GGA-PBE predicts that ilmenite-type magnesium metagermanate has an electron band mass of 0.30 m₀.
GGA-PBEsol gives tetragonal LaBiAl₂O₆ [P4₂/mcm, #132] (-2% isotropic strain within the (001) plane) an electron band mass of 0.41 m₀.
rev-vdW-DF2 predicts that hexagonal WMoS₄ [P-6m2, #187] has an electron band mass of 0.58 m₀.
GGA-PBE gives cubic aluminum nitride (AlN) [F-43m, #216] an electron band mass of 0.37 m₀.
r²SCAN+D3(BJ) gives cubic potassium silicofluoride an electron band mass of 0.58 m₀.
GGA-PBE gives tetragonal Ge₂SnTiO₆ [P4/mmm, #123] an electron band mass of 0.29 m₀.
GFN1-xTB (tight binding) predicts that monoclinic W₂S₃Se [Cm, #8] (at 3 GPa) (remark: doubtful) has an electron band mass of 0.60 m₀.
LDA predicts that monoclinic Mg₂Zn₃O₅ [Cm, #8] (under uniaxial strain of +1.5% in the [100] direction, other dimensions fixed) has an electron band mass of 0.25 m₀.
GFN1-xTB (tight binding) gives a sheet of PtSe2 (+1.2% uniaxial strain in its plane, at right angles to a shortest lattice vector) (remark: doubtful) an electron band mass of 0.46 m₀.
GGA-PBEsol gives CsGeBrCl2 [P4/mmm] an electron band mass of 0.07 m₀.
revPBE predicts that orthorhombic Al₃PAs₂ [Imm2, #44] (remark: doubtful) has an electron band mass of 0.32 m₀.
LDA gives monoclinic ScGaN₂ [Cm, #8] (biaxially strained by -2.25% in the (001) plane, cell otherwise fixed) an electron band mass of 0.70 m₀.
r²SCAN gives LuGaO3 [P63/mmc] an electron band mass of 0.34 m₀.
rev-vdW-DF2 predicts that trigonal palladium thiophosphate (Pd₃P₂S₈) [P-3m1, #164] (ε_[1-100] = -1.5%, uniaxial) has an electron band mass of 0.98 m₀.
mBJ predicts that monoclinic Pb₈S₃Se₅ [Pm, #6] (-0.8% isotropic strain within the (001) plane) (remark: doubtful) has an electron band mass of 0.20 m₀.
GFN1-xTB (tight binding) predicts that a 2D sheet of Mo₂SSe₃ (-1.6% in-plane biaxial strain) has an electron band mass of 0.63 m₀.
AM05 predicts that trigonal MgZn₃O₄ [P3m1, #156] (biaxially strained by -3.6% in the (11-20) plane, cell otherwise fixed) has an electron band mass of 0.24 m₀.
GGA-PBE gives monoclinic TaSbO₅ [Pm, #6] an electron band mass of 0.46 m₀.
r²SCAN gives trigonal PbCdS₂ [P3m1, #156] (at 3 GPa) an electron band mass of 0.40 m₀.
r²SCAN+D3(BJ)-ATM gives Sr2TiSnO6 [Pmm2] (at 5 GPa) (remark: doubtful) an electron band mass of 0.84 m₀.
r²SCAN gives trigonal SnSi₄C₅ [P3m1, #156] (+1.12% shear deformation between [1-100] and [11-20]) (remark: doubtful) an electron band mass of 0.33 m₀.
PBE+D3(BJ) predicts that GaAl2N3 [P3m1] (+1.5% biaxial strain in the (10-10) plane) has an electron band mass of 0.24 m₀.
LDA predicts that monoclinic SnGe₃Se₄ [Pm, #6] (+1.5% isotropic strain within the (001) plane) has an electron band mass of 0.37 m₀.
GGA-PBEsol predicts that tetragonal NaLi₂CuHfSe₄ [P-42m, #111] (remark: doubtful) has an electron band mass of 0.88 m₀.